Simulation summary

Cs2SeI4 (space group I4/mmm) (-1.5% biaxial strain in the (001) plane) was studied in r²SCAN, where its static ε_r equals 7.
tetragonal ordered Cd₀.₄Zn₀.₆S (space group I-4m2) was studied in GGA-PBEsol, where its static ε_r equals 9.
Within r²SCAN+D3(BJ)-ATM, rhombohedral BiRb₂CsF₆ (space group R3) is found to have a static ε_r of 6.
Within r²SCAN, rhombohedral Ba₃As₂O₈ (space group R-3m) is found to have a static ε_r of 18.
Within GGA-PBEsol, rhombohedral TiSiC₂ (space group R3m) ((0001) in-plane biaxial strain of +2%, no out-of-plane cell relaxation) (remark: doubtful) is found to have a static ε_r of 21.
tetragonal CuBS₂ (space group I-42d) (+1% [110] uniaxial strain, lateral dimensions fixed) was studied in r²SCAN, where its static ε_r equals 9.
tetragonal ordered ZrRhAs₀.₅P₀.₅ (space group P-4m2) was studied in r²SCAN+D3(BJ)-ATM, where its static ε_r equals 21.
Within r²SCAN, K2CaCl4 (space group C2/m) (+1% biaxial strain in the (010) plane) is found to have a static ε_r of 6.